Within r2SCAN+SOC, TaRu$_3$ (P6$_3$/mmc) (remark: doubtful: it includes the strain energy of another functional's geometry) is found to have a formation energy from the elements of -0.2 eV atom⁻¹.
Within rev-vdW-DF2, GeBiSbSe$_4$ (Pm) is found to have a formation energy from the elements of -0.3 eV atom⁻¹.
Within HSE, InGa$_3$As$_4$ (Amm2) is found to have a formation energy from the elements of -0.3 eV atom⁻¹.
NaIn$_2$I$_3$ (Immm) was studied in HSE, where its formation energy from the elements equals -0.9 eV atom⁻¹.
Nb$_3$VO$_8$ (Pm) was studied in LDA (remark: doubtful: it includes the strain energy of another functional's geometry), where its formation energy from the elements equals -2.8 eV atom⁻¹.
TiV$_6$Mo$_5$ (Cmmm) was studied in r2SCAN+SOC, where its formation energy from the elements equals -0.1 eV atom⁻¹.
Te$_2$O$_3$F$_2$ (P$\bar{1}$) was studied in MS0 (remark: doubtful: it includes the strain energy of another functional's geometry), where its formation energy from the elements equals -1.5 eV atom⁻¹.
AgCu5Zn4 (P4/mmm) was studied in r²SCAN, where its formation energy from the elements equals -0.1 eV atom⁻¹.
Within MS0, Ca$_2$Au$_3$Al$_4$Si$_2$ (Cmmm) (remark: doubtful: it includes the strain energy of another functional's geometry) is found to have a formation energy from the elements of -0.6 eV atom⁻¹.
Within WC, CaMgAl (P$\bar{6}$2m) (remark: doubtful: it includes the strain energy of another functional's geometry) is found to have a formation energy from the elements of -0.2 eV atom⁻¹.
Within r²SCAN, Cu$_6$InO$_8$ (Fm$\bar{3}$m) is found to have a formation energy from the elements of -0.9 eV atom⁻¹.
Ni$_2$Al$_5$ (C2/c) was studied in HSE (remark: doubtful: it includes the strain energy of another functional's geometry), where its formation energy from the elements equals -0.5 eV atom⁻¹.
V$_2$MoS$_6$ (C2/m) was studied in r2SCAN+D3(BJ), where its formation energy from the elements equals -1.0 eV atom⁻¹.
Within r²SCAN, NaO$_2$Cl (C2/c) is found to have a formation energy from the elements of -0.7 eV atom⁻¹. When it is measured, the formation enthalpy is -72.65 kcal/mol (298 K).
Within r2SCAN+D3(BJ), LaYMg2Cd4 (P4/mmm) is found to have a formation energy from the elements of -0.4 eV atom⁻¹.
Within PET-MAD-S 1.6 (machine-learned potential), ZrTi$_2$Ir$_2$RhIn$_3$ (Amm2) is found to have a formation energy from the elements of -0.6 eV atom⁻¹.
wurtzite InAs (P63mc) was studied in r2SCAN+D3(BJ) (remark: doubtful: it includes the strain energy of another functional's geometry), where its formation energy from the elements equals -0.4 eV atom⁻¹. Experiment gives InAs (F-43m) a formation enthalpy of -58.6 kJ/mol (298 K).
Within MACE-MPA-0 (machine-learned potential), Y$_3$NpH$_8$ (Pm$\bar{3}$m) (remark: not the ground state) is found to have a formation energy from the elements of -0.6 eV atom⁻¹.
Within LDA, a free-standing 2D crystal of VPt$_3$S$_2$Se$_6$ (Pm) (1-layer) (remark: doubtful: it includes the strain energy of another functional's geometry) is found to have a formation energy from the elements of -0.3 eV atom⁻¹.
Within HSE, Pt$_4$Cu$_3$Al (C2/m) (remark: doubtful: it includes the strain energy of another functional's geometry) is found to have a formation energy from the elements of -0.5 eV atom⁻¹.
Within r²SCAN, Cu$_8$LiZn$_5$ (C2/m) is found to have a formation energy from the elements of -0.1 eV atom⁻¹.
Cd$_6$S$_2$SeTe$_3$ (Cm) was studied in r²SCAN, where its formation energy from the elements equals -0.6 eV atom⁻¹.
MnPt$_5$ (C2/m) was studied in BLYP (remark: not the ground state; doubtful: it includes the strain energy of another functional's geometry), where its formation energy from the elements equals -0.2 eV atom⁻¹.
Co$_2$Al$_3$Si (Fd$\bar{3}$m) was studied in BEEF-vdW, where its formation energy from the elements equals -0.5 eV atom⁻¹.